Zr₂PdZn₁₁Ba₁₂S₂₈ (space group P1), (010) surface plane
functional: DFT (r2SCAN)
surface energy: 0.46 J/m²

Cs₈N₂₂O₂ (space group Pc)
functional: hybrid DFT (HSE06)
calculated least direct gap: 4.27 eV
calculated band gap with spin-orbit coupling: 4.27 eV

V₉RhCr₂Mg₆O₂₄ (space group P1̄)
functional: r²SCAN+U
density: 4.42 g/cm³
energy above competing phases: 27 meV/atom

CdGeO₃ perovskite (space group Pnma)
functional: DFT (r2SCAN)
formation energy: -1.56 eV per atom

Al₅Si (space group Cmmm)
functional: DFT (r2SCAN)
formation energy: 0.10 eV per atom

SnZnNa₂O₄ (space group Pc), (230) surface plane
functional: DFT (r2SCAN)
remark: perhaps lowered by a distortion
surface energy: 0.72 J/m²

KBa₃CN₅F₄ (space group Cmme)
functional: DD-RSH-CAM
calculated band gap by DD-RSH-CAM: 6.38 eV

CuBSe₂ (space group Pna2₁)
functional: HSE06+D3
formation energy: -0.23 eV per atom

WV₂O₈ (space group Cmcm)
functional: r²SCAN+rVV10
volume: 12.7 Å³ per atom

Li₁₆Ni₄SiO₃₂P₇ (space group P1)
functional: r²SCAN+U
shear modulus: 31 GPa
Young's modulus: 78 GPa

Mo₂NbO₈F (space group Cc)
functional: HSE06+D3
calculated band gap: 3.37 eV

BeCo₃U₂ (space group P6₃/mmc)
functional: DFT (PBEsol)
shear modulus: 81 GPa
Young's modulus: 214 GPa

TlIn₃B₄O₁₂ (space group R3̄c)
functional: r²SCAN+rVV10
bulk modulus: 171 GPa

Cu8PdO9 (space group C2/c)
functional: hybrid DFT (HSE06)
formation energy: -0.70 eV per atom

BiGaS3 (space group P-3m1)
functional: r²SCAN+rVV10
formation energy: -0.53 eV per atom

LiNiAl2 (space group P63/mmc)
functional: DFT (r2SCAN)
formation energy: -0.35 eV per atom

GaMoSi (space group Fdd2)
functional: RPBE
remark: −1.72 eV on another face
adsorption energy of CO by RPBE: -1.41 eV

AlIn₈As₉ (space group Cmc2₁)
functional: r²SCAN+rVV10
net magnetic moment: 0.00 μB per atom

Rb3Zr2I7 (space group Amm2)
functional: hybrid DFT (HSE06)
calculated least direct gap: 0.71 eV

In₂KCsF₆ (space group Pc)
functional: derived from HSE06, and from the study of self-trapping (r²SCAN+rVV10, with the carrier's self-interaction removed), with any spin-orbit correction
calculated band gap, with any spin-orbit shift, less the depth of the self-trapped hole's level: 1.56 eV

GaTbCaTe₄ (space group Pnma)
functional: r²SCAN+rVV10
density: 5.29 g/cm³
energy above competing phases: 29 meV/atom

Al₃AsS₃ (space group Pc)
functional: hybrid DFT (HSE06)
calculated band gap: 3.15 eV

BeZn₂S₃ (space group Cc)
functional: hybrid DFT (HSE06)
calculated least direct gap: 4.33 eV

Ti₂Ga₂O₇ (space group P2₁/c), (120) surface plane
functional: DFT (r2SCAN)
surface energy: 0.95 J/m²